HSE06-D3(BJ)//r²SCAN+rVV10 gives the reaction SiH2Cl2(g) → SiH2Cl* + Cl* (dissociative adsorption) at the two atoms of one dimer (bare Si and bare Si) on otherwise Cl-saturated Si(001)(2×1) (surface supercell of 2.36 nm²) (remark: r2SCAN+rVV10 missed its lab check on barriers) an activation barrier (from the adsorbed state) of 0.14 eV, a transition-state energy (relative to the separated reactants) of -0.69 eV, a reverse barrier of 1.76 eV and an overall barrier (largest rise from any state to a later one) of 0.14 eV.
rev-vdW-DF2//r²SCAN+rVV10 predicts that the reaction aniline → NHPh* + H* (by N-H scission, opening one of the surface's Si-N bonds) on β-Si3N4(0001) with 6.0 Si-H and 6.0 NH per nm² (1.50 nm² cell) (remark: r2SCAN+rVV10 missed its lab check on barriers) has an activation barrier (from the adsorbed state) of 1.90 eV and a transition-state energy (relative to the separated reactants) of 1.30 eV.
rev-vdW-DF2//r²SCAN+rVV10 predicts that the reaction SiH4(g) → SiH3* + H* (dissociative adsorption) at the two atoms of one dimer (bare Si and bare Si) on bare Si(001)-2×1 surface with one Ge atom buried just below the reaction site (surface supercell of 2.36 nm²) (remark: r2SCAN+rVV10 missed its lab check on barriers) has an activation barrier (from the adsorbed state) of 0.31 eV, a transition-state energy (relative to the separated reactants) of -0.06 eV and a reverse barrier of 1.98 eV.
rev-vdW-DF2//r²SCAN+rVV10 predicts that the etch step (*O)3Si(NH2) + HF(g) + NH3(g) → (*O)2SiF(NH2) + *OH + NH3(g) (HF breaking the Si-O back bond, with NH3 as the proton's relay) on α-cristobalite SiO2(101) with 4.9 NH2 per nm² (1.63 nm² cell) (remark: r2SCAN+rVV10 missed its lab check on barriers; the surface is metastable, as it has a lower form) has an activation barrier (from the adsorbed state) of 1.03 eV, a transition-state energy (relative to the separated reactants) of -0.21 eV and a reverse barrier (from an intermediate) of 0.11 eV.
rev-vdW-DF2 on r²SCAN+rVV10 geometries gives the reaction Al-O + H2O → Al-OH + H-O of one molecule with one Al-O bond in amorphous Al2O3 (at one 1.78 Å bond picked as typical, with the attacked Al bonded to 5 O, and the leaving O to 3 Al at angles of 129° and 136° to the bond) (remark: barely checked against measurements; a learned potential made the glass; other bonds change too; probably about 0.2 eV too low, to judge by coupled cluster on molecules; the search is unsure in glasses with a metal; includes the molecule's move from another atom, where it may react more easily; the attacked bond doesn't fully break; a higher saddle may lie on the way) an activation barrier (from the molecule's lowest state beside the bond) of 1.65 eV.
r²SCAN+rVV10 predicts that the reaction HfCp(OMe)3 → Hf(C5H5)(OMe)2* + OMe* (with one of the surface's OH pulled off it and onto the Hf, so that the unit has no bond to the surface; HfCp(OMe)3 = (cyclopentadienyl)trimethoxohafnium) on Cu₂O(100) with 5.6 bridging OH/nm² (model of native copper oxide) (supercell area of 1.43 nm²) (remark: this method missed its lab check on barriers) has an activation barrier (from the adsorbed state) of 0.58 eV and a transition-state energy (relative to the separated reactants) of -0.80 eV.